First-principles data

When a S atom occupying an O lattice site (site 2 of 3) in Sr₃Hf₂O₇ [Ccce] (1 in 14) is calculated with r2SCAN+D3(BJ), the substitution energy is 2.18 eV.
We ran PET-OMat-S (machine-learned potential) on a Ni atom occupying a Pt lattice site (site 2 of 4) in Sc₂NbPt₉ [P4/mmm] (1 in 18) and found that its substitution energy is 0.72 eV.
When a Li atom occupying a Cu lattice site in ZrRh₂Cu [Fm-3m] (1 in 8) is calculated with DFT-PBEsol, the substitution energy is -0.46 eV.
We ran SOGGA11 on a Pd atom occupying a Pt lattice site in LiLaPtSn [F-43m] (1 in 8) (remark: doubtful: the cell isn't fully relaxed) and found that its substitution energy is 0.40 eV.
When a Nb atom occupying a Hf lattice site in Hf₂AlGe₄ [P-4m2] (1 in 8) is calculated with rev-vdW-DF2 (remark: doubtful: it includes the strain energy of another functional's geometry), the substitution energy is 0.63 eV.
When a Ge atom occupying a Si lattice site (site 3 of 3) in Ca₂RhPt₃Si₄ [C222] (1 in 12) is calculated with DFT-HSE06, the substitution energy is 0.40 eV.
We ran DFT-r2SCAN on Y substituting for Sr (8-fold site) in SrHfO3 [Cmcm] (1 in 8) and found that its substitution energy is 1.69 eV.
We ran TM on a Ta atom occupying a Mn lattice site in L10 PtMn (1 in 16) (remark: doubtful: it includes the strain energy of another functional's geometry) and found that its substitution energy is -0.35 eV.
When a Cu atom occupying an Ag lattice site in AgSn₅ [Fmmm] (1 in 4) is calculated with DFT-PBEsol, the substitution energy is 0.06 eV.
We ran PET-OMAD-S (machine-learned potential) on a vanadium atom occupying a Ti lattice site in MgTiCu₄In₂ [P4/mmm] (1 in 4) and found that its substitution energy is 1.27 eV.
We ran DFT-PBEsol on a Sn atom occupying a Zn lattice site in Mg₆ZnAl [C2/m] (1 in 4) (remark: doubtful) and found that its substitution energy is -0.21 eV.
We ran DFT-r2SCAN on a Eu atom occupying a Ba lattice site in BaFeO₃ [Pm-3m] (1 in 7) (remark: doubtful: it includes the strain energy of another functional's geometry) and found that its substitution energy is -1.46 eV.
When a Cu atom occupying a Mn lattice site in MnRh₂Ga [Fm-3m] (1 in 8) is calculated with DFT-PBEsol, the substitution energy is 0.46 eV.
We ran r2SCAN+D3(BJ)-ATM on Bi substituting for Si in HfPtSi [Pnma] (1 in 8) (remark: doubtful: it includes the strain energy of another functional's geometry) and found that its substitution energy is 3.39 eV.
When Ga substituting for Co in RhCoAl2 [Fm-3m] (1 in 8) is calculated with DFT-r2SCAN, the substitution energy is 2.12 eV.
We ran DFT-PBEsol on a Pb atom occupying a Sn lattice site in Sc₃BSn [R-3m] (1 in 7) and found that its substitution energy is 0.43 eV.
When a Ta atom occupying a Nb lattice site in Zr₄NbZn₃ [P4/mmm] (1 in 4) is calculated with MACE-MPA-0 (machine-learned potential), the substitution energy is 0.13 eV.
We ran rMS-RPBEl on a Ni atom occupying a Pt lattice site (13-fold site) in Mg₅Pt₆Al [Immm] (1 in 12) (remark: doubtful: it includes the strain energy of another functional's geometry) and found that its substitution energy is 1.31 eV.
When Hf substituting for V in Ba3V2O8 [R-3m] (1 in 4) is calculated with DFT-HSE06 (remark: doubtful: it includes the strain energy of another functional's geometry), the substitution energy is 2.49 eV.
When a Cd atom occupying a Zn lattice site (site 1 of 5) in ordered Mg₀.₃₇₅Zn₀.₆₂₅Se₀.₅Te₀.₅ [Pm] (1 in 10) is calculated with vdW-DF3-opt2 (remark: doubtful: it includes the strain energy of another functional's geometry), the substitution energy is 0.12 eV.
We ran DFT-r2SCAN on a Sb atom occupying a Ge lattice site (site 2 of 3) in Sn₃Si₄Ge₇ [R3] (1 in 14) (remark: doubtful: the k-mesh, or the interpolation on it, may be too coarse) and found that its substitution energy is 0.76 eV.
When Fe substituting for Co in SrCo2Al9 [P6/mmm] (1 in 4) is calculated with DFT-r2SCAN, the substitution energy is 0.92 eV.
When Ge substituting for Al in YIrAl4Si2 [P4/mmm] (1 in 16) is calculated with PET-OMat-S (machine-learned potential), the substitution energy is 0.83 eV.
When a Zr atom occupying a Sn lattice site in ordered Sn₀.₂₅Ge₀.₇₅O₂ [P2/m] (1 in 4) is calculated with DFT-r2SCAN, the substitution energy is -4.97 eV.
We ran AM05 on Sr substituting for Ba in Ba2Pd3Ga4Sn [C222] (1 in 6) (remark: doubtful: it includes the strain energy of another functional's geometry) and found that its substitution energy is -0.09 eV.
We ran DFT (LDA) on a Sn atom occupying a Si lattice site in thortveitite-type Y₂Si₂O₇ (1 in 6) (remark: doubtful: it includes the strain energy of another functional's geometry) and found that its substitution energy is 5.09 eV.
We ran DFT-HSE06 on a Br atom occupying a Cl lattice site in Ag₂ClF₂ [Fddd] (1 in 6) (remark: doubtful: the cells may differ in a second way, such as a distortion that only some of them made, so their differences needn't come from the stated change) and found that its substitution energy is -0.01 eV.
We ran DFT (LDA) on a Hg atom occupying a Ga lattice site in Ti₂GaN [P6₃/mmc] (1 in 8) (remark: doubtful: it includes the strain energy of another functional's geometry) and found that its substitution energy is 0.75 eV.
When an Al atom occupying a Be lattice site (next to 10 Be, 1 Ni and 3 Zn) in Be₆NiZn [R-3m] (1 in 24) is calculated with DFT-PBEsol (remark: doubtful), the substitution energy is 0.62 eV.
We ran DFT-PBEsol on an As atom occupying a Sn lattice site (8-fold site) in BaPtSn₃ [I4mm] (1 in 15) and found that its substitution energy is 0.16 eV.
When a Ga atom occupying an In lattice site (site 3 of 4) in In₄Sn₃O₁₂ [P1] (1 in 8) is calculated with DFT-PBEsol (remark: doubtful: the cell isn't fully relaxed), the substitution energy is -0.31 eV.
We ran DFT-r2SCAN on a Cl atom occupying a Se lattice site (site 2 of 2) in ordered Mg₀.₅Zn₀.₅Se [Pmc2₁] (1 in 16) and found that its substitution energy is 1.31 eV.